formula	symmetry	system	method	remark	defect formation enthalpy ΔH_f [eV]
Pt6PdNi	No. 123	neutral Pd antisite on the Pt site (next to 4 Pd and 8 Pt), 32-atom supercell, elemental reference states	r2SCAN meta-GGA	doubtful: the cells may be in different spin or electronic states, so their differences needn't come from the stated change	-0.20
LaRuNAs	P4/nmm	neutral La vacancy, 32-atom cell, from the pure elements	DFT (PBEsol)	-	4.53
Ca2ZnGa4Al3	No. 115	neutral Ga monovacancy (site 3 of 3), 30-atom supercell, elemental reference states	r²SCAN+D3(BJ)-ATM	doubtful: it includes the strain energy of another functional's geometry	1.70
Cd3Zn2Te5	I-4m2	neutral Cd vacancy (site 1 of 2), 30-atom cell, from the pure elements	optB88-vdW	doubtful: it includes the strain energy of another functional's geometry	2.10
Ca8BiSb5	No. 82	neutral Bi antisite on the Ca site (site 2 of 2), 28-atom supercell, elemental reference states	MS-PBEl	doubtful: it includes the strain energy of another functional's geometry	1.54
Ti2Ta5Nb	No. 139	neutral Ta antisite on the Nb site, 32-atom supercell, elemental reference states	r²SCAN+SOC	doubtful: it includes the strain energy of another functional's geometry	0.01
Mg4IrRh3	No. 166	neutral Ir monovacancy, 32-atom supercell, elemental reference states	DFT (PBEsol)	-	0.56
Nb2FePtSn2	No. 122	neutral Nb monovacancy, 24-atom supercell, elemental reference states	r2SCAN meta-GGA	-	2.44
SrAlVO5	C2/c	neutral Sr vacancy, 32-atom cell, from the pure elements	HSE06 hybrid DFT	doubtful: it includes the strain energy of another functional's geometry	9.59
Mg4In2N	No. 141	neutral In monovacancy, 28-atom supercell, elemental reference states	optB88-vdW	doubtful: it includes the strain energy of another functional's geometry	1.15
Au7CuAl2	No. 139	neutral Cu antisite on the Al site, 30-atom supercell, elemental reference states	MACE-MPA-0 (machine-learned potential)	-	1.13
GaAl5PAs5	No. 146	neutral Al monovacancy (site 3 of 3), 24-atom supercell, elemental reference states	vdW-DF2	-	3.87
ZrCu5	No. 191	neutral Cu monovacancy (8-fold site), Cu-rich limit, 36-atom supercell	WC	doubtful: it includes the strain energy of another functional's geometry	1.24
Ag4Br3I	No. 121	neutral Br monovacancy (site 1 of 2), 32-atom supercell, elemental reference states	PET-OMat-S (machine-learned potential)	-	2.23
MnPt4Pd3	I4/mmm	neutral Pt-on-Mn antisite, 32-atom cell, from the pure elements	PET-OMat-S (machine-learned potential)	-	1.20
Ti5Ru2C3	No. 166	neutral Ru monovacancy, 40-atom supercell, elemental reference states	r2SCAN meta-GGA	-	1.85